formula & space group & theory & energy of mixing from InGa4BP6 and InAl4BP6 in the Cm structure [meV/atom] \\
\hline
InAlGa3BP6 & Cm & HSE06 & -0.952 \\